the germanium diiodide/hafnium triselenide vdW heterojunction was studied in r2SCAN+rVV10, where its dipole-induced potential step at the interface equals -0.008 eV.
pyrochlore bismuth ruthenate (110) deposited on tetragonal InGaAs2 (100) [zincblende (110)] was studied in r2SCAN+rVV10, where its interfacial dipole shift equals -0.12 eV.
Within r2SCAN+rVV10, F-43m SiGe(110) on F-43m CdSe(110) is found to have an interfacial dipole shift of 0.52 eV.
tetragonal bismuth oxyselenide (112) deposited on tetragonal potassium tetrachloropalladate(II) (201) was studied in r2SCAN+rVV10, where its interfacial dipole shift equals 0.24 eV.